Compound; System; Functional; Remark; Result
freestanding (011)-oriented monoclinic HfO₂ (P21/c) thin film with a thickness of 12 cation layers; adsorbate-free; one-shot HSE06 on r2SCAN+rVV10 orbitals and geometries; "this method missed its lab check; the k-mesh can miss a band edge"; ionisation energy (from the bulk band edge, mean of both faces) 7.09 eV
substrate-free brookite-type TiO₂ film ((100) orientation, 6 cation layers); indexed with a = 9.2 Å, b = 5.4 Å, c = 5.1 Å, coverage of 3 H₂O per 28 Å² on each surface; r2SCAN+rVV10; "not checked against measurements; some molecules are loosely bound and turn easily; sensitive to the arrangement of H; the k-mesh can miss a band edge"; "ionisation energy (mean of both faces) 6.92 eV; electron affinity (mean of both faces) 4.22 eV; computed band gap (counting any surface states) 2.69 eV"
substrate-free ZrO₂ film 2 cation layers thick, cut parallel to the (111) plane of the cubic Fm-3m crystal; bare slab, symmetry preserved; one-shot HSE06 on r2SCAN+rVV10 orbitals and geometries; "not checked against measurements; keeps its phase only while its symmetry is held; the k-mesh can miss a band edge"; "ionisation energy (mean of both faces) 7.96 eV; electron affinity (mean of both faces) 2.29 eV; computed band gap (counting any surface states) 5.67 eV"
substrate-free Hf₀.₅Zr₀.₅O₂ film with a thickness of 6 cation layers, cut parallel to the (010) plane of the polar Pca21 crystal; polar axis c, Hf and Zr in alternate planes, in-plane lattice relaxed, with areas as cut, bare; r2SCAN+rVV10; "not checked against measurements; the k-mesh can miss a band edge"; "ionisation energy (mean of both faces) 7.45 eV; electron affinity (mean of both faces) 3.29 eV; computed band gap (counting any surface states) 4.16 eV"
freestanding (001)-oriented monoclinic HfO₂ (P21/c) thin film with a thickness of 6 cation layers; 2×1 cell, bare, doped with 2 Gd for Hf and 1 O vacancy per 53 Å² cell, dopants in the outermost cation layer; r2SCAN+rVV10; "not checked against measurements; includes a lasting rearrangement of the host; the k-mesh can miss a band edge; 4f levels left out"; "ionisation energy (face near the dopants) 6.18 eV; ionisation energy (far face) 7.39 eV; electron affinity (face near the dopants) 2.14 eV; electron affinity (far face) 3.34 eV; computed band gap (counting any surface states) 4.05 eV"
free-standing fluorite (Fm-3m) CeO₂(110) slab with 8 cation layers; pristine surfaces, ε_biaxial = -2%; r2SCAN+rVV10; "the same calculation in HSE06 missed its lab check; the k-mesh can miss a band edge"; ionisation energy (from the bulk band edge, mean of both faces) 5.40 eV
free-standing wz-AlN(101̄0) (bulk space group P6_3mc, thickness of 7 cation layers); adsorbate-free; one-shot HSE06 on r2SCAN+rVV10 orbitals and geometries; "not checked against measurements; the k-mesh can miss a band edge"; "ionisation energy (mean of both faces) 6.45 eV; electron affinity (mean of both faces) 2.46 eV; computed band gap (counting any surface states) 3.99 eV"
free-standing wz-ZnO(112̄0) (bulk space group P6_3mc, thickness of 11 cation layers); adsorbate-free; one-shot HSE06 on r2SCAN+rVV10 orbitals and geometries; "not checked against measurements; the k-mesh can miss a band edge"; "ionisation energy (mean of both faces) 7.30 eV; electron affinity (mean of both faces) 4.56 eV; computed band gap (counting any surface states) 2.75 eV"